Computed values

Calculations on a He interstitial in trigonal Ta2N (tantalum heminitride) (P-31m, trigonal) (another low site, He next to 4 Ta and 3 N, 1.44 Å from the nearest ideal Ta site) with DFT (r2SCAN) (remark: not checked against measurements) yield an energy above the r2SCAN ground-state configuration (He coordinated by 3 Ta and 3 N, ZPE not included) of 0.21 eV.